Calculations on O-covered GaAs(110) at a coverage of 17.7 O atoms/nm², starting from the clean surface (1.35 nm² surface cell) with r2SCAN+rVV10 (remark: a rebuilt layer, which a real surface needn't reach; from a provisional projection) yield a mean O-As ICOHP (added O bonded to 1 As and 1 Ga, with at least one of those over 0.6 Å above it) of -8.00 eV, a mean O-As bond order ICOBI (added O bonded to 1 As and 1 Ga, with at least one of those over 0.6 Å above it) of 0.94, a mean O-Ga ICOHP (added O bonded to 1 As and 1 Ga, with at least one of those over 0.6 Å above it) of -6.33 eV and a mean O-Ga bond order ICOBI (added O bonded to 1 As and 1 Ga, with at least one of those over 0.6 Å above it) of 0.66.